α-AgGaO2 (space group R-3m)
functional: DFT-r2SCAN
r2SCAN ω_min over optical modes at Γ and cell-doubling modes: 33 1/cm

orthorhombic Ba1 Mg1 Si1 (space group Pnma)
functional: DFT-r2SCAN
r2SCAN ω_min over optical modes at Γ and cell-doubling modes: 42 1/cm

rhombohedral Bi1 Na1 Te2 (space group R-3m), element: Na
functional: DFT-r2SCAN
r2SCAN ω_min over optical modes at Γ and cell-doubling modes: 26 1/cm

NaLaSe2 (space group R-3m), element: Na
functional: DFT-r2SCAN
r2SCAN ω_min over optical modes at Γ and cell-doubling modes: 34 1/cm

BaHgSbH (space group P3m1), element: Ba
functional: DFT-r2SCAN
r2SCAN ω_min over optical modes at Γ and cell-doubling modes: 28 1/cm

orthorhombic Ca1 Pb1 Sr1 (space group Pnma), element: Sr
functional: DFT-r2SCAN
r2SCAN ω_min over optical modes at Γ and cell-doubling modes: 31 1/cm

hexagonal Cu1 K1 Se1 (space group P6_3/mmc), element: Cu
functional: DFT-r2SCAN
r2SCAN ω_min over optical modes at Γ and cell-doubling modes: 34 1/cm